First-principles data

## TiTl<sub>3</sub>OF<sub>5</sub> (space group P1), Nb<sub>Ti</sub>, 1 in 4
hybrid DFT (HSE06) results
ΔE<sub>sub</sub>: 2.11 eV

## TiAl2 (space group Cmmm), Ru substituting for Ti, 1 in 12
SOGGA results
remark: doubtful: it includes the strain energy of another functional's geometry
ΔE<sub>sub</sub>: 0.56 eV

## CaCs<sub>2</sub>F<sub>4</sub> (space group I4/mmm), Rb<sub>Cs</sub>, 1 in 10
DFT (r2SCAN) results
ΔE<sub>sub</sub>: 0.11 eV

## Ta5NbC6 (space group P-3m1), Mo substituting for Nb, 1 in 4
DFT (PBEsol) results
ΔE<sub>sub</sub>: 1.44 eV

## AgLa<sub>3</sub>O<sub>6</sub> (space group P2/m), Lu<sub>La</sub> (6-fold site), 1 in 12
r²SCAN+D3(BJ) results
ΔE<sub>sub</sub>: 0.10 eV

## Sn<sub>3</sub>CdO<sub>4</sub> (space group P2<sub>1</sub>/m), N<sub>O</sub> (site 1 of 4), 1 in 16
SevenNet-0+D3(BJ) (machine-learned potential) results
ΔE<sub>sub</sub>: 3.74 eV

## LiZn2GaSe4 (space group I-42m), Sn substituting for Ga, 1 in 4
r²SCAN+D3(BJ) results
ΔE<sub>sub</sub>: 1.76 eV

## Ti2NbAl9 (space group I4/mmm), V substituting for Ti, 1 in 8
hybrid DFT (HSE06) results
remark: doubtful: it includes the strain energy of another functional's geometry
ΔE<sub>sub</sub>: 0.43 eV

## Cs3As2Cl9 (space group P-3m1), Rb substituting for Cs (site 2 of 2), 1 in 6
r²SCAN+D3(BJ)-ATM results
ΔE<sub>sub</sub>: 0.21 eV

## ZnTe (space group F-43m), W substituting for Zn, 1 in 16
r²SCAN+rVV10 results
remark: doubtful: it includes the strain energy of another functional's geometry
ΔE<sub>sub</sub>: 4.88 eV

## Zn<sub>5</sub>HgTe<sub>6</sub> (space group R3), Br<sub>Te</sub> (site 2 of 4), 1 in 12
PET-MAD-S 1.6 (machine-learned potential) results
remark: doubtful: this method may have relaxed the cell to another structure than the given one
ΔE<sub>sub</sub>: 0.18 eV

## Hf<sub>2</sub>Ti<sub>3</sub>C<sub>2</sub>N<sub>3</sub> (space group R-3m), W<sub>Hf</sub>, 1 in 8
r²SCAN+SOC results
ΔE<sub>sub</sub>: 2.84 eV

## TlLi<sub>3</sub> (space group Fm-3m), Sn<sub>Tl</sub>, 1 in 8
DFT (PBEsol) results
ΔE<sub>sub</sub>: -0.68 eV

## Y5Ir3 (space group Cc), Ca substituting for Y (5-fold site), 1 in 20
SOGGA11 results
remark: doubtful: it includes the strain energy of another functional's geometry
ΔE<sub>sub</sub>: 0.87 eV

## FeCrY<sub>2</sub> (space group R3m), vanadium incorporated on the chromium sublattice, 1 in 7
DFT (LDA) results
remark: doubtful: it includes the strain energy of another functional's geometry
ΔE<sub>sub</sub>: -0.01 eV

## PtTi<sub>3</sub>Si<sub>4</sub> (space group Pm), W<sub>Ti</sub> (site 3 of 3), 1 in 12
DFT (r2SCAN) results
ΔE<sub>sub</sub>: 1.65 eV

## rock-salt InP (space group Fm-3m), Pt substituting for In, 1 in 16
rVV10 results
remark: doubtful: it includes the strain energy of another functional's geometry
ΔE<sub>sub</sub>: -0.98 eV

## Cu2Ga2STe3 (space group C2), Ag substituting for Cu, 1 in 8
DFT (r2SCAN) results
ΔE<sub>sub</sub>: 0.20 eV

## PdMoTa<sub>2</sub> (space group P4/mmm), Fe<sub>Mo</sub>, 1 in 8
r²SCAN+rVV10 results
remark: doubtful: it includes the strain energy of another functional's geometry
ΔE<sub>sub</sub>: 0.85 eV

## AlVSc<sub>2</sub>O<sub>6</sub> (space group R3), Zn<sub>Al</sub>, 1 in 4
DFT (PBEsol) results
ΔE<sub>sub</sub>: 3.22 eV

## Ga<sub>7</sub>InP<sub>2</sub>As<sub>6</sub> (space group Cm), Sb<sub>As</sub> (site 3 of 6), 1 in 12
PET-OMat-S (machine-learned potential) results
ΔE<sub>sub</sub>: 0.53 eV

## NbTa<sub>2</sub>HfC<sub>4</sub> (space group Pmm2), Ti<sub>Ta</sub> (site 2 of 2), 1 in 8
hybrid DFT (HSE06) results
ΔE<sub>sub</sub>: -0.65 eV

## YbRbO<sub>2</sub> (space group R-3m), S<sub>O</sub>, 1 in 14
DFT (PBEsol) results
ΔE<sub>sub</sub>: 2.34 eV

## Ra2CuPoO6 (space group Fm-3m), Br substituting for Po, 1 in 4
PET-MAD-S 1.6 (machine-learned potential) results
ΔE<sub>sub</sub>: 3.97 eV

## GaCd<sub>2</sub>AgSe<sub>4</sub> (space group Pm), Ge<sub>Ga</sub>, 1 in 4
DFT (r2SCAN) results
ΔE<sub>sub</sub>: 1.18 eV

## Ca4Ni (space group R-3m), Cu substituting for Ni, 1 in 7
SevenNet-0 (machine-learned potential) results
ΔE<sub>sub</sub>: 0.20 eV

## GaCuZr (space group F-43m), Sc<sub>Zr</sub>, 1 in 8
DFT (r2SCAN) results
ΔE<sub>sub</sub>: 0.30 eV

## TiAl3-type Pd3In (space group I4/mmm), Sb substituting for Pd (site 2 of 2), 1 in 24
r²SCAN+SOC results
remark: doubtful: it includes the strain energy of another functional's geometry
ΔE<sub>sub</sub>: 0.71 eV

## Li<sub>3</sub>Na<sub>5</sub> (space group Im-3m), Hf<sub>Na</sub> (next to 8 Na), 1 in 20
DFT (PBEsol) results
remark: doubtful
ΔE<sub>sub</sub>: 3.40 eV

## Ga<sub>5</sub>In<sub>3</sub>P<sub>7</sub>As (space group Pmm2), Al<sub>Ga</sub> (site 4 of 5), 1 in 10
MACE-MPA-0 (machine-learned potential) results
ΔE<sub>sub</sub>: -0.36 eV

## Cr<sub>3</sub>Si (space group Pm-3n), Ir<sub>Cr</sub>, 1 in 24
SevenNet-l3i5 (machine-learned potential) results
ΔE<sub>sub</sub>: 0.09 eV

## Sc<sub>5</sub>CCl<sub>8</sub> (space group C2/m), S<sub>Cl</sub> (site 2 of 4), 1 in 16
DFT (LDA) results
remark: doubtful: it includes the strain energy of another functional's geometry
ΔE<sub>sub</sub>: 0.66 eV